Simulation summary

compound & space group & case & method & remark & result & experiment \\
\hline
copper niobium vanadium oxide Cu$_{2}$NbVO$_{6}$ & R3 & - & WC & doubtful & directionally averaged hole effective mass (harmonic mean) 3.021 m₀ & - \\
magnesium copper gallium telluride MgCuGaTe$_{3}$ & Cm & - & PET-OMat-S+D3(BJ) (machine-learned potential) & - & B$_{0}$ 48 GPa & - \\
In$_{2}$Al$_{4}$P$_{3}$Sb$_{3}$ & P3m1 & -2% biaxial strain parallel to (0001) & SCAN0 & - & calculated band gap 1.00 eV & - \\
calcium copper iron germanide CaCuFeGe$_{2}$ & I-4m2 & - & PBEsol & not the ground state & net magnetization 0.41 μB per atom & - \\
Ti2Ta2Ru2Co3Ni3 & P1 & - & r2SCAN+rVV10 & doubtful: it includes the strain energy of another functional's geometry & energy relative to the ordered R3m structure -5.681 meV atom⁻¹ & - \\
Ir3Si & I4/mcm & -2% biaxial strain in the (110) plane & PBEsol & doubtful: the average over energy may be far from the value at the Fermi level itself, and can even change the other way & D(E) averaged from about 0.2 eV below to about 0.2 eV above E$_{F}$ 0.572 states/eV per atom & - \\
Tl2SCl4Br2 & I4/mmm & - & PBEsol & - & B$_{0}$ 20 GPa & - \\
titanite-type CaSi$_{2}$O$_{5}$ & - & - & PBEsol+D3 & - & m$_{e}$* 0.44 m₀ & - \\
Ta2Au2C & R-3m & - & PBEsol & - & D(E) averaged from about 0.2 eV below to about 0.2 eV above E$_{F}$ 0.510 states/eV per atom; shear modulus (VRH average) 62.68 GPa; VRH Young's modulus 171.1 GPa; elastic stiffness coefficient c$_{11}$ 267.8 GPa; elastic stiffness coefficient c$_{12}$ 163.0 GPa; elastic stiffness coefficient c$_{13}$ 180.6 GPa & - \\
In$_{2}$Al$_{3}$As$_{4}$Sb & Imm2 & - & LAK & - & directionally averaged hole effective mass (harmonic mean) 0.386 m₀ & - \\
Zr-Nb-Co compound Zr$_{2}$NbCo$_{2}$ & Immm & - & HISS & without LO-TO splitting & ω$_{max}$(Γ) 260 cm⁻¹ & - \\
cubic columbium carbide & - & - & r2SCAN & - & elastic stiffness coefficient c$_{44}$ 176.4 GPa; ν$_{H}$ 0.225; longitudinal sound velocity v$_{l}$ (polycrystalline) 8.758 km s⁻¹; polycrystalline transverse sound velocity 5.219 km s⁻¹; Debye temperature Θ$_{D}$ from the average sound velocity 767.6 K & C44 = 150 GPa (rock salt, single crystal), Poisson's ratio = 0.21 (fcc), Debye temperature = 742 K (from elastic constants, per gram-atom basis, average or preferred value) \\
Pu2C3-type diyttrium tricarbide & - & -1% uniaxial strain parallel to [110] & r2SCAN & - & D(E) averaged from about 0.4 eV below to about 0.4 eV above E$_{F}$ 0.298 states/eV per atom; energy difference ΔE with respect to the unstrained lattice -1.267 meV atom⁻¹; applied uniaxial stress (σ > 0 for tension) -1.112 GPa & - \\
Gd3S2F4 & I4/mmm & -1.5% uniaxial strain along [001] & PBEsol & doubtful: the average over energy may be far from the value at the Fermi level itself, and can even change the other way & D(E) averaged from about 0.2 eV below to about 0.2 eV above E$_{F}$ 2.526 states/eV per atom & - \\
In-Y-Pd compound InY$_{2}$Pd$_{3}$ & P4/mmm & - & r2SCAN & doubtful: the k-mesh, or the interpolation on it, may be too coarse & lattice parameter along the a axis 3.460 Å; unit-cell edge length c 10.10 Å & - \\
MgPbSSe & P-6m2 & -0.8% biaxial strain in the (0001) plane & PBEsol & doubtful & low-frequency dielectric constant 33.9 & - \\